HSE12s+SOC predicts that InCu3O2 (R-3m) (at 15 GPa) has a computed E_gap of 0.00 eV.